Calculated properties

We ran WC on a neutral Nb-on-Mo antisite (site 4 of 4) in NbMo15 (space group Pm-3m) (32-atom cell, Nb-rich) (remark: doubtful: it includes the strain energy of another functional's geometry) and found that its E$_{form}$ is -0.40 eV.
When TiCoGe (space group Pnma, #62) is calculated with BEEF-vdW, the mean density of states in a window of roughly ±0.4 eV centred on E$_{F}$ is 0.770 states/eV per atom.
We ran HSE on the (010) surface of K2Li3Br5 (space group C2/m) (6.3 Å film) and found that its ionization energy is 6.60 eV.
When Cu incorporated on the Sn sublattice (site 1 of 2) in PbSn$_{3}$Te$_{4}$ (space group Cmmm, #65) (1 in 12) is calculated with GGA-PBEsol, the calculated gap between the highest occupied and lowest unoccupied levels is 0.000 eV.
When Mo substituting for Ag in Ag2CdGeS4 (space group Pmn21) (1 in 8) is calculated with r²SCAN, the substitution energy is 2.26 eV.
We ran HSEsol on the (1 0 0) surface plane of KScRu$_{2}$O$_{6}$ (space group Imm2, #44) (11.3 Å film) and found that its largest local spin magnetic moment μ$_{spin}$ is 1.218 μ_B.
We ran HSE on Rb3NaAu2BiSb (space group Pm) and found that its calculated bandgap energy is 1.22 eV.
When a neutral C antisite on the Al site in Hf$_{2}$TaAlC$_{3}$ (space group R3m, #160) (28-atom cell) is calculated with r²SCAN+SOC, the mean density of states in a window of roughly ±0.4 eV centred on E$_{F}$ is 0.279 states/eV per atom.